Calculated properties

| compound | symmetry | case | method | remark | result |
|---|---|---|---|---|---|
| Ge3NbO8 | Cmmm | - | LDA | - | average volume per atom 9 A^3/atom |
| Pb4CdZnSr4O2S12 | No. 81 | - | HSE12s | doubtful | directionally averaged hole effective mass (harmonic mean) 0.542 mₑ |
| BaFe2Ga5 | Immm | - | PBEsol | - | near-Fermi-level density of states (DOS, window half-width ≈ 0.2 eV) 0.762 states/eV per atom; spin polarization near EF -27.90 %; G_VRH 37.05 GPa; E_Hill 93.06 GPa; maximum spin magnetic moment on a single atom 1.021 μ_B; νH 0.256 |
| W2NbB6 | No. 166 | - | HSE06 | doubtful: it includes the strain energy of another functional's geometry | enthalpy of formation -0.3 eV per atom |
| VKSe2 | No. 194 | same cell size and shape as KNbSe2 | SG4 | - | calculated smallest valence-to-conduction band gap at the same k-point 0.569 eV |
| Si2AsP | Amm2 | - | PET-MAD-S 1.6 (machine-learned potential) | - | enthalpy of formation 0.1 eV per atom |
| ZrCa5BaO8 | No. 71 | - | HSE06 | - | enthalpy of formation -3.1 eV per atom |
| PdZr2Si2 | No. 71 | - | LDA | - | near-Fermi-level density of states (DOS, window half-width ≈ 0.2 eV) 0.647 states/eV per atom |
| PdPtCu2O4 | P2/m | -3% uniaxial strain along [001] | r²SCAN | - | near-Fermi-level density of states (DOS, window half-width ≈ 0.2 eV) 0.623 states/eV per atom; uniaxial normal stress (compression negative) -6.501 GPa |
| ZnHgMg2S4 | No. 8 | +1.5% (010) biaxial strain | PBEsol+D3(BJ) | - | average volume per atom 22 A^3/atom |
| PtAg2Ti | No. 123 | - | PBEsol | - | average volume per atom 16 A^3/atom |
| GaInCu2S4 | No. 121 | - | PBE0 | - | calculated electronic band gap 2.1 eV |
| Sn4Si7C | Pm | - | r²SCAN | - | average volume per atom 22 A^3/atom |
| Sn2VTiS8 | No. 164 | - | rVV10 | - | enthalpy of formation -0.8 eV per atom |
| Pt3NiSi8 | No. 221 | -1.2% (110) biaxial strain | r²SCAN | - | near-Fermi-level density of states (DOS, window half-width ≈ 0.4 eV) 0.262 states/eV per atom; avg. in-plane stress (+ = tension) -1.611 GPa |
| AlNb3N2 | No. 194 | - | r2SCAN+rVV10 | - | average volume per atom 13 A^3/atom |